First-principles data

Compound, Symmetry, Method, Result
TiPtAl, No. 194, r2SCAN, ΔH_f -0.98 eV atom⁻¹
Cs2KAg2Cl5, No. 71, HSE06, theoretical E_g 3.58 eV
Mg2IrPt2Al, No. 99, "the learned potential PET-MAD, at its own relaxed structure and not DFT's", equilibrium volume V_0 from a machine-learned potential 14.73 Å3/atom; MLIP formation energy -0.907 eV atom⁻¹; MLIP-predicted energy above the convex hull of competing phases 60 meV atom⁻¹
MgBe2TeO6, No. 148, r2SCAN, mass per unit volume 4.63 g/cc; signed distance to the hull of all other phases (positive above) 61 meV atom⁻¹; cohesive energy per atom 5.07 eV atom⁻¹
NiMnFeO4, Imma, r2SCAN+rVV10, ΔH_f -1.76 eV atom⁻¹
SOCl2, No. 62, r2SCAN+D4, ΔH_f -0.69 eV atom⁻¹
CuMn2InTe4, No. 121, r2SCAN+rVV10, V/N 30.2 Å3/atom
Ti2CuBe3, No. 166, PBE, ΔH_f -0.18 eV atom⁻¹